[HISS] GdGaO3 in C2/m (remark: doubtful: the cell and its end members may not have kept one structure): mixing energy relative to Ga2O3 and Gd2O3 in the C2/m structure = 157.7 meV atom⁻¹
[GGA-PBEsol] TaV3CN3 in P4mm, on the lattice of TaNb3CN3: N(E) within ~0.2 eV of EF = 0.835 states/eV per atom, DOS spin polarization near EF = 4.18 %, maximum local spin moment = 0.857 μ_B
[SevenNet-0 (machine-learned potential)] Cu2ZnGeTe3S in Cm: Voigt–Reuss–Hill shear modulus = 11.58 GPa, isotropic Young's modulus in the Voigt–Reuss–Hill (VRH) scheme = 32.34 GPa, highest Γ-point phonon frequency of the simulation cell = 276.9 cm^-1, mixing energy relative to Cu2ZnGeTe4 and Cu2ZnGeS4 in the I-42m structure = 25.97 meV atom⁻¹, Poisson's ratio νH in the Hill approximation = 0.396, longitudinal sound speed in the polycrystalline material = 3.488 km s⁻¹
[HSE] Fe6ZnGe (iron zinc germanide) in P4/mmm (remark: doubtful: it relaxed to a cell whose proportions differ from the given one's by over 8%): volume per atom = 12.9 Å³/atom
[RPA@r2SCAN] GaSiCN in P3m1: ΔHf = -0.52 eV/atom
[HSE] Mo-Mn-Fe-Al compound MoMnFeAl in P4mm, biaxial ε∥ = +2.4%, (100) plane: volume per atom = 12.7 Å³/atom
[AM05] ordered Cd0.5Hg0.25Zn0.25S in P3m1 (remark: without LO-TO splitting): maximum zone-center phonon frequency (no LO-TO splitting) = 319 cm^-1
[vdW-DF-C09] Cu3C (copper carbide) in P6_322: volume per atom = 10.7 Å³/atom
[HSE] Ta2Ti2CN3 in Pm: N(E) within ~0.2 eV of EF = 0.192 states/eV per atom, DOS spin polarization near EF = 7.29 %, maximum local spin moment = 0.618 μ_B
[MACE-MPA-0 (machine-learned potential)] CrMo2Si (chromium molybdenum silicide) in Ama2: ΔHf = -0.27 eV/atom
[vdW-DF3-opt1] Zr-Ir-Li compound ZrIr2Li in P4/mmm: N(E) within ~0.2 eV of EF = 0.546 states/eV per atom
[MACE-MPA-0 (machine-learned potential)] TiTa2Nb3C3 in R3: lowest optical-branch frequency at the BZ center (negative for an imaginary mode) = 126.2 cm^-1
[GGA-PBEsol] ordered Ta0.75Nb0.25NO in Cm: polycrystalline transverse sound velocity = 3.031 km s⁻¹, ΘD (elastic) = 428.0 K
[B3LYP] ordered MgSn0.5Ge0.5N2 in I-4: volume per atom = 13.0 Å³/atom
[Stillinger-Weber (force field)] ordered ZnS0.6Te0.4 in Imm2: Voigt–Reuss–Hill shear modulus = 34.79 GPa, isotropic Young's modulus in the Voigt–Reuss–Hill (VRH) scheme = 92.90 GPa, Poisson's ratio νH in the Hill approximation = 0.335, longitudinal sound speed in the polycrystalline material = 5.393 km s⁻¹, polycrystalline transverse sound velocity = 2.685 km s⁻¹, ΘD (elastic) = 313.9 K
[r²SCAN] Sn3Ge2Si3 in P3m1: a-axis length = 4.147 angstrom, c = 13.95 angstrom, ρ = 4.681 g/cm3, nearest-neighbor distance averaged over all atoms = 2.513 angstrom, minimum first-shell coordination distance d_min of Ge = 2.428 angstrom, longest Ge bond length in the first coordination shell = 2.671 angstrom
[r²SCAN] Cd2GaBiO6 (cadmium gallium bismuth oxide) in R3, lattice parameters set to Cd2AlBiO6 values: lowest optical-branch frequency at the BZ center (negative for an imaginary mode) = 96.09 cm^-1
[HSE] Ca-Tl-Al compound Ca2Tl3Al in Cm: calculated VBM–CBM gap = 0.00 eV
[r2SCAN+SOC] La-Zn-Ga compound La3Zn2Ga in P4/mmm, biaxial ε∥ = +1.5%, (100) plane: volume per atom = 27.0 Å³/atom
[rigid-ion Morse (force field)] MgZn5GeO8 in Immm: B0 = 160 GPa
[GGA-PBEsol] NaCeS2 (sodium cerium sulfide) in R-3m: magnetic moment per atom = 0.25 μB/atom
[r²SCAN] Sc3FeO (scandium iron oxide) in Pm-3m: magnetic moment per atom = 0.23 μB/atom
[r²SCAN] ScCoSi in P4/nmm, on the lattice of LuCoSi: N(E) within ~0.2 eV of EF = 0.520 states/eV per atom
[GGA-PBEsol] ordered AlAs0.25Sb0.75 in P3m1: B0 = 57 GPa